Crystal & Space group & System & Method & Remark & Result \\
\hline
Ni4AgSe8 & F-43m & under uniaxial strain of +0.8% in the [111] direction & PET-OMAD-S (machine-learned potential) & - & strain energy Es 0.239 meV/atom; uniaxial stress (+ tensile, − compressive) 0.480 GPa \\
Ba2TaO4 & I4/mmm & under uniaxial strain of +1.6% in the [001] direction & MACE-MPA-0 (machine-learned potential) & - & strain energy Es 0.958 meV/atom; uniaxial stress (+ tensile, − compressive) 1.005 GPa \\
InMgSb & R3m & under biaxial strain of -3.6% in the (0001) plane & PET-OMat-S (machine-learned potential) & - & strain energy Es 10.80 meV/atom; mean biaxial stress (tension positive) -1.701 GPa \\
CuCo5 & Cmmm & biaxially strained by +2.25% in the (100) plane, cell otherwise fixed & MACE-MPA-0 (machine-learned potential) & - & strain energy Es 13.20 meV/atom; mean biaxial stress (tension positive) 7.975 GPa \\
D022 VAl3 & - & biaxially strained by +2% in the (110) plane, cell otherwise fixed & MACE-MPA-0 (machine-learned potential) & - & strain energy Es 11.33 meV/atom; mean biaxial stress (tension positive) 6.104 GPa \\
SnPb4Se5 & R-3m & +2.4% uniaxial strain along [1-100], other dimensions held & GFN1-xTB (tight binding) & - & strain energy Es 7.140 meV/atom; uniaxial stress (+ tensile, − compressive) 3.684 GPa \\
FeGa3 & P42/mnm & under uniaxial strain of +1.5% in the [100] direction & MACE-MPA-0+D3(BJ) (machine-learned potential) & - & strain energy Es 1.445 meV/atom; uniaxial stress (+ tensile, − compressive) 2.047 GPa \\
γ-Si3N4 & Fd-3m & under uniaxial strain of -1.6% in the [110] direction & PET-OMAD-S (machine-learned potential) & - & strain energy Es 4.156 meV/atom; uniaxial stress (+ tensile, − compressive) -10.12 GPa \\
ZrSeTe & C2/m & +1.6% uniaxial strain along [010], other dimensions held & r2SCAN+D3(BJ) & - & strain energy Es 1.934 meV/atom; uniaxial stress (+ tensile, − compressive) 1.421 GPa \\
FrAgSnCl2F4 & C2 & under biaxial strain of -0.8% in the (001) plane & r²SCAN & - & strain energy Es 0.325 meV/atom; mean biaxial stress (tension positive) -0.262 GPa \\
D024 TiPt3 & - & under biaxial strain of +0.5% in the (10-10) plane & PET-OMAD-S (machine-learned potential) & - & strain energy Es 1.012 meV/atom; mean biaxial stress (tension positive) 2.168 GPa \\
moganite (SiO2) & - & under biaxial strain of +0.8% in the (010) plane & BKS (force field) & doubtful & strain energy Es 0.956 meV/atom; mean biaxial stress (tension positive) 1.590 GPa \\
Eu2H3Cl & P-3m1 & under biaxial strain of +1.6% in the (0001) plane & HSE06 & doubtful: the result may have an error that comes from the set-up or the analysis & strain energy Es 1.050 meV/atom \\
Rb4Al5In & Imm2 & under biaxial strain of +1% in the (001) plane & r²SCAN & - & strain energy Es 1.132 meV/atom; mean biaxial stress (tension positive) 0.543 GPa \\
HfTaS2Se2 & - & ultrathin sheet, in-plane strain: +2.4%, biaxial & PET-OMat-S (machine-learned potential) & - & strain energy Es 11.20 meV/atom; mean normal membrane stress (tension positive) 1.950 N/m \\
Zr2TaNbGe2 & Immm & -1.2% biaxial strain in the (001) plane & r²SCAN & - & strain energy Es 5.771 meV/atom; mean biaxial stress (tension positive) -4.202 GPa \\